rhombohedral Lu6MoO12 [R-3] / DFT (r2SCAN) (remark: doubtful) / reciprocal of the direction-averaged inverse hole effective mass 2.112 m_e
Ga2HfO5 [Cmcm] / DFT-PBEsol (remark: doubtful) / reciprocal of the direction-averaged inverse hole effective mass 1.367 m_e
C14H10P4 [P-1] / rVV10 / reciprocal of the direction-averaged inverse hole effective mass 1.663 m_e / G_H 3.80 GPa / polycrystalline Young's modulus (Hill) 10.39 GPa / Poisson's ratio (Voigt–Reuss–Hill average) 0.368
CsKCa2P2 [P4mm] / WC / reciprocal of the direction-averaged inverse hole effective mass 0.758 m_e
Cu2HgSiSTe3 [Cm] / TASK / reciprocal of the direction-averaged inverse hole effective mass 0.242 m_e
C18H22As2O4 [P-1] / DFT (LDA) (remark: doubtful) / reciprocal of the direction-averaged inverse hole effective mass 3.498 m_e
Cu2CdSiS3Te [Cm] / PBEsol+D3(BJ) / reciprocal of the direction-averaged inverse hole effective mass 0.752 m_e
GeMn2F6 [P-31m] / DFT-PBEsol (remark: doubtful) / reciprocal of the direction-averaged inverse hole effective mass 3.556 m_e